low-density amorphous InGaZnO4 (5.24 g/cm³), 24 Zn atoms, undefected host, quenched structure no. 6 | LAK on r²SCAN geometries (remark: such values missed their lab check; a learned potential made the glass) | mean absolute ⁶⁷Zn NQCC (C_Q) over all Zn nuclei: 28.0 MHz | average absolute nuclear quadrupole coupling constant (C_Q) of ⁶⁷Zn for the 3 sites with 3-fold oxygen coordination: 50.1 MHz | average absolute nuclear quadrupole coupling constant (C_Q) of ⁶⁷Zn for the 18 sites with 4-fold oxygen coordination: 25.8 MHz | average absolute nuclear quadrupole coupling constant (C_Q) of ⁶⁷Zn for the 3 sites with 5-fold oxygen coordination: 19.1 MHz